Calculated properties

According to optB88-vdW//rev-vdW-DF2, the reaction Ru(tmm)(CO)3* → Ru(CH2C(CH)CH2)(CO)3* + H* on Ru(0001) precovered with 7.5 NH per nm² (1.59 nm² cell, tmm: trimethylenemethane) (remark: the same calculation in rev-vdW-DF2 missed its lab check on clean surfaces' barriers) has an activation energy from the adsorbed reactant of 0.47 eV, a transition-state energy relative to the gas-phase reactant of -1.92 eV and a transition-state destabilisation relative to the clean surface, both energies referenced to the gas (positive = less stable) of 0.81 eV.
According to rev-vdW-DF2, the reaction Mo((CH3)3CN)2(N(CH3)2)2* → Mo((CH3)3CN)(N(CH3)2)2* + (CH3)3CN* on Mo(110) precovered with 2.3 (CH3)3CN per nm² (1.75 nm² cell) (remark: this method missed its lab check on clean surfaces' barriers) has an activation energy from the adsorbed reactant of 0.81 eV, a transition-state energy relative to the gas-phase reactant of -0.81 eV and a transition-state destabilisation relative to the clean surface, both energies referenced to the gas (positive = less stable) of 3.41 eV.
At the RPBE//rev-vdW-DF2 level, the reaction CHCHCCH* → CHCHC* + CH* on Rh(111) shows an activation energy from the adsorbed reactant of 1.25 eV.